PET-MAD-S 1.6 (machine-learned potential) run on cubic perovskite BaNbO3 in Pm-3m, neutral Nb vacancy, 40-atom cell, from the pure elements finished: energy of formation = 2.41 eV